Calculated properties

We ran r²SCAN+rVV10 on C10H6N2O4Se2 in P2_1/c and found that its CBM effective mass is 5.40 m₀.
We ran DFT-r2SCAN on RbO2 in Immm and found that its CBM effective mass is 1.80 m₀.
When AcCs3As2O6 in P-3m1 is calculated with DFT-r2SCAN, the CBM effective mass is 2.00 m₀.
When Ge2O3 in R-3 is calculated with r²SCAN+rVV10, the CBM effective mass is 1.20 m₀.
When RuTaSb in F-43m is calculated with DFT-r2SCAN, the CBM effective mass is 0.34 m₀.
We ran r²SCAN+rVV10 on Ca6AsN2I3 in C2/m and found that its CBM effective mass is 0.61 m₀.
We ran DFT-r2SCAN on Na2S3 in C2/c and found that its CBM effective mass is 0.99 m₀.
When AuKO in I4/mmm is calculated with DFT-r2SCAN, the CBM effective mass is 0.58 m₀.
We ran DFT-r2SCAN on NaTbP4O12 in P21/c and found that its CBM effective mass is 0.56 m₀.
When ReCs2Br5Cl in I4mm is calculated with r²SCAN+rVV10, the CBM effective mass is 2.30 m₀.
We ran r²SCAN+rVV10 on C18H10Cl8CuF4N2S2 in P-1 and found that its CBM effective mass is 24.00 m₀.
When Rb2InPuO6 in Fm-3m is calculated with DFT-r2SCAN, the CBM effective mass is 4.70 m₀.
We ran r²SCAN+rVV10 on AsS in P2_12_12_1 and found that its CBM effective mass is 0.97 m₀.
When VAlSbO6 in P4_2nm is calculated with r²SCAN+U, the CBM effective mass is 5.00 m₀.
When AlGaTeO6 in P4_2nm is calculated with DFT-r2SCAN, the CBM effective mass is 0.36 m₀.
We ran r²SCAN+rVV10 on In2AlSb3 in I-4m2 and found that its CBM effective mass is 0.06 m₀.
We ran DFT-r2SCAN on HfSc2K2S6 in C2/m and found that its CBM effective mass is 0.81 m₀.
We ran DFT-HSE06 on VTe2 in P-6m2 and found that its CBM effective mass is 1.80 m₀.
When Li3Sc2AlS6 in C2/m is calculated with DFT-r2SCAN, the CBM effective mass is 0.69 m₀.
When LiHfO(PO4) in C2/c is calculated with DFT-r2SCAN, the CBM effective mass is 1.60 m₀.
We ran DFT-r2SCAN on RuSbO4 in P2_1/c and found that its CBM effective mass is 3.20 m₀.
We ran r²SCAN+U on TiVO4 in Cm and found that its CBM effective mass is 1.70 m₀.
When SnMgSe2 in R-3m is calculated with DFT-r2SCAN, the CBM effective mass is 0.30 m₀.
We ran r²SCAN+U on Co3K8O8 in C2/m and found that its CBM effective mass is 47.00 m₀.
We ran r²SCAN+rVV10 on C16H38N4O4 in P-1 and found that its CBM effective mass is 2.90 m₀.
When BiLa3O3 in C2/m is calculated with DFT-r2SCAN, the CBM effective mass is 1.30 m₀.
We ran r²SCAN+U on InFe2O4 in Cm and found that its CBM effective mass is 1.30 m₀.
When AcFePtO6 in P312 is calculated with r²SCAN+U, the CBM effective mass is 29.00 m₀.
We ran r²SCAN+rVV10 on Sn2SrSe3 in Immm and found that its CBM effective mass is 0.17 m₀.
We ran r²SCAN+U on pyrophanite (TiMnO3) in R-3 and found that its CBM effective mass is 4.50 m₀.
We ran r²SCAN+U on Li3Co3P4O16 in P1 and found that its CBM effective mass is 19.00 m₀.
When Li3MgNi3O8 in P1 is calculated with r²SCAN+U, the CBM effective mass is 2.00 m₀.